Simulation summary

## gas-phase ligand exchange Ni(dmap)2 + SiH(CH3)3 → NiH(dmap) + Si(CH3)3(OCH(CH2N(CH3)2)(CH3)), dmap: 1-dimethylamino-2-propoxide
ωB97X-D3(BJ) results
distance between the newly bonded Ni and H atoms in the first product: 1.56 Å
Ni-H Mayer BO (bond formed, product 1): 0.95
Hirshfeld charge of Ni in the first product: 0.26 e
Si–O internuclear separation for the new bond in the second-listed product: 1.66 Å
Mayer bond order of the second product's new silicon–oxygen bond: 1.11
Hirshfeld charge on Si in the second product: 0.43 e

## gas-phase ligand-exchange reaction NiHCl + AlH3 → NiH2 + AlH2Cl
ωB97X-D3(BJ) results
remark: a ground state's spin is unsure
distance between the newly bonded Ni and H atoms in the first product: 1.54 Å
Ni-H Mayer BO (bond formed, product 1): 0.93
Hirshfeld charge of Ni in the first product: 0.29 e